BEEF-vdW predicts that Ru3NbTaLa (I4/mmm, no. 139) (remark: doubtful: the cell and its end members may not have kept one structure) has a LaNb2Ru3–LaTa2Ru3 mixing energy (P4/mmm endmembers as reference) of 0.400 meV atom⁻¹.